First-principles data

crystal	case	method	remark	¹⁷O quadrupolar coupling constant C_Q [MHz]
amorphous InGaZnO4 quenched at 270 K/ps	O atom (bonded to 3 In and 1 Zn; 3.32 Å from the defect) at an O vacancy holding two H (charge 0; as two H on metals; the missing O was bonded to 2 In and 2 Ga; nearest metals Ga at 1.8 Å, In at 2.1 Å, Ga at 2.4 Å, In at 2.5 Å and In at 3.6 Å)	HSE06 on r2SCAN geometries	such values missed their lab check; a learned potential made the glass	1.84